h-BN in P63/mmc, Be on B's site next to C on N's site, at the measured lattice, charge 0, spin 1, about C2v symmetry, nucleus: B with 2 N at 1.42 to 1.44 Å and 1 C at 1.50 Å, 1.5 Å from the atom with the most spin, mean of 2 alike; HSE06 (remark: the ground state is unsure; in a test radical the isotropic part was over 25% off the all-electron value); isotropic ¹¹B hyperfine coupling constant: -9.68 MHz; b(¹¹B) (A∥ = a + 2b): 3.49 MHz
4H-CSi, B incorporated on the C sublattice adjacent to Ge incorporated on the Si sublattice, 4H polytype, charge 0, spin 1/2, on the hexagonal site of Si and the quasi-cubic site of C, about C1 symmetry, nucleus: B with 3 Si at 1.91 to 1.98 Å and 1 Ge at 2.01 Å, part of the defect and with the most spin; PBEsol on HSE06 geometries; isotropic ¹¹B hyperfine coupling constant: 9.24 MHz; b(¹¹B) (A∥ = a + 2b): 15.8 MHz; ¹¹B nuclear quadrupole coupling eQV_zz/h: 1.59 MHz; local spin population from Voronoi analysis: 0.228 electrons
orthorhombic N2OSi2 in Cmc21, No. 36, B incorporated on the Si sublattice adjacent to a N antisite on the O site, charge -1, spin 1/2, about C1 symmetry, nucleus: B with 4 N at 1.51 to 1.60 Å, part of the defect, 1.51 Å from the atom with the most spin; PBEsol on HSE06 geometries; isotropic ¹¹B hyperfine coupling constant: -18.1 MHz; b(¹¹B) (A∥ = a + 2b): 2.67 MHz; ¹¹B nuclear quadrupole coupling eQV_zz/h: -0.64 MHz; local spin population from Voronoi analysis: -0.006 electrons
wurtzite AlN in P63mc, B on Al's site next to interstitial N, charge +2, spin 1/2, about Cs symmetry, nucleus: B with 3 N at 1.45 to 1.47 Å, part of the defect, 1.45 Å from the atom with the most spin; PBEsol on HSE06 geometries; isotropic ¹¹B hyperfine coupling constant: -15.5 MHz; b(¹¹B) (A∥ = a + 2b): 2.20 MHz; ¹¹B nuclear quadrupole coupling eQV_zz/h: 4.00 MHz; local spin population from Voronoi analysis: -0.005 electrons